According to r²SCAN, the 119Sn Mössbauer effect in LuNi₄Sn [F-43m] has a Sn isomer shift relative to CaSnO₃ or SnO₂ of 1.59 mm/s and a quadrupolar splitting for Sn of 0.00 mm/s.